r2SCAN gives a (001)-oriented surface of ordered Mg0.8Cd0.2S (I4/m) (atoms: as cut) a semilocal ionisation energy of 4.92 eV and a semilocal electron affinity of 2.37 eV. r2SCAN+rVV10 gives a (11-20)-oriented surface of calcium orthotellurate (Ca3TeO6) (R-3) (remark: from the mean of two faces 0.8 eV apart; about 1.5 eV less on a face of like energy) a semilocal ionisation energy of 5.60 eV and a semilocal electron affinity of 1.71 eV. r2SCAN+rVV10 predicts that a (010)-oriented surface of Bi2GaTiVO9 (Cm) has a semilocal ionisation energy of 9.61 eV and a semilocal electron affinity of 7.85 eV. r2SCAN+rVV10 gives a (100)-oriented surface of Ra2CdO3 (Cmc2_1) a semilocal ionisation energy of 2.75 eV and a semilocal electron affinity of 1.36 eV. r2SCAN+rVV10 gives a (0001)-oriented surface of Ga3O4F (P-3) a semilocal ionisation energy of 9.29 eV and a semilocal electron affinity of 5.58 eV. r2SCAN+rVV10 predicts that a (211)-oriented surface of Rb11SbTe4 (I4/m) has a semilocal ionisation energy of 2.10 eV and a semilocal electron affinity of 1.18 eV. r2SCAN predicts that a (10-14)-oriented surface of ordered Ba0.2Sr0.8O (R-3m) has a semilocal ionisation energy of 2.63 eV and a semilocal electron affinity of -0.80 eV. r2SCAN+rVV10 gives a (211)-oriented surface of YMoB4 (Pbam) a semilocal ionisation energy of 4.25 eV and a semilocal electron affinity of 3.94 eV. r2SCAN+rVV10 gives the (112) surface of CsCuBeTe2 (Pbcm) (remark: about 0.4 eV more on a face of like energy) a semilocal ionisation energy of 4.07 eV and a semilocal electron affinity of 2.35 eV. r2SCAN+rVV10 gives a (010)-oriented surface of Cs2AlAsS (Pbam) (remark: about 0.7 eV less on a face of like energy) a semilocal ionisation energy of 2.04 eV and a semilocal electron affinity of 0.00 eV. r2SCAN+rVV10 predicts that a (001)-oriented surface of CsBa3(CN2)(N3)F4 (Cmme) has a semilocal ionisation energy of 1.88 eV and a semilocal electron affinity of -1.24 eV. r2SCAN+rVV10 gives the (11-2) surface of BiScO4 (P-1) (remark: about 1.2 eV less on a face of like energy) a semilocal ionisation energy of 7.79 eV and a semilocal electron affinity of 6.67 eV. r2SCAN predicts that a (010)-oriented surface of perovskite YGaO3 (against: GaAs) (remark: about 0.8 eV less on a face of like energy) has a semilocal ionisation energy of 7.05 eV and a semilocal electron affinity of 2.28 eV. r2SCAN+rVV10 predicts that a (010)-oriented surface of TlGaO2(OH)F·H2O (Cmc2_1) (remark: the crystal distorts in a learned potential) has a semilocal ionisation energy of 4.81 eV and a semilocal electron affinity of 3.49 eV. r2SCAN+U+rVV10 gives the (0001) surface of Ni5Mo2TeO14 (R3) a semilocal ionisation energy of 8.33 eV and a semilocal electron affinity of 5.79 eV. r2SCAN+rVV10 gives a (10-1)-oriented surface of Cs6Sb2Se7 (P2_1/m) (remark: about 0.6 eV less on a face of like energy) a semilocal ionisation energy of 4.37 eV and a semilocal electron affinity of 2.76 eV.